DFT results

DFT (r2SCAN) gives V_O + N near the interface of m-HfO2(001) on amorphous SiO2 (0.8 Å into the monoclinic HfO2 from interface 2) (remark: one site in one model; not checked against measurements) a binding energy (positive if bound) relative to a free N atom (charge +1 before and after) of 4.17 eV, a binding energy (positive if bound) relative to a free N atom (charge 0 before and after) of 5.87 eV, a binding energy (positive if bound) relative to a free N atom (charge -1 before and after) of 8.70 eV and a binding energy (positive if bound) relative to a free N atom (Fermi level at the CBM of monoclinic HfO2) of 8.70 eV.